Compound; Space group; Case; Theory; Remark; Result
α-WB; #141; (001) biaxial strain, ε = -1%; DFT (PBEsol); -; average DOS within approximately ±0.2 eV of the Fermi level 0.297 states/eV per atom
rhombohedral Nb4ZrN5; #166; -; AM05; -; average DOS within approximately ±0.2 eV of the Fermi level 0.460 states/eV per atom
trigonal Pt6GeSi2; #157; 4 GPa; MS2; doubtful; average DOS within approximately ±0.2 eV of the Fermi level 0.175 states/eV per atom
rhombohedral Fe2Co4InSb; #166; shear strain of +4.5% between the [11-20] and [1-100] directions; DFT (PBE); doubtful; "average DOS within approximately ±0.2 eV of the Fermi level 0.701 states/eV per atom; spin polarization around the Fermi energy -49.55 %"
rhombohedral HfTa2MoC4; #160; +3% axial strain in the [1-100] direction; SCAN; -; average DOS within approximately ±0.2 eV of the Fermi level 0.325 states/eV per atom
cubic Ba; #225; -; r2SCAN meta-GGA; -; "average DOS within approximately ±0.2 eV of the Fermi level 1.475 states/eV per atom; single-crystal elastic constant C11 5.98 GPa; single-crystal elastic constant C12 8.63 GPa; single-crystal elastic constant C44 8.13 GPa"
monoclinic CoIr2PdSi4; #6; 12 GPa; DFT (PBEsol); -; average DOS within approximately ±0.2 eV of the Fermi level 0.257 states/eV per atom
monoclinic ZrV3Si2Ge2; #6; fixed ZrTi3Si2Ge2 cell; revPBE; -; "average DOS within approximately ±0.2 eV of the Fermi level 0.964 states/eV per atom; spin polarization around the Fermi energy 35.64 %; maximum local spin moment 1.425 μB"
HfNbC2; R-3m; -; DFT (PBEsol); -; average DOS within approximately ±0.2 eV of the Fermi level 0.275 states/eV per atom
monoclinic In2Ga2SbBi3; #6; (001) biaxial strain, ε = -2.4%; DFT (PBEsol); doubtful; average DOS within approximately ±0.2 eV of the Fermi level 0.338 states/eV per atom
cubic BiTiO3; #221; 2 GPa; WC; -; average DOS within approximately ±0.2 eV of the Fermi level 0.442 states/eV per atom
orthorhombic Mn2AuAl; #47; (001) biaxial strain, ε∥ = +1.5%, ε⊥ = 0; DFT (PBE); -; "average DOS within approximately ±0.2 eV of the Fermi level 0.719 states/eV per atom; Fermi-surface average of vF 3.325 10⁵ m/s; spin polarization around the Fermi energy -48.13 %; maximum local spin moment 3.408 μB"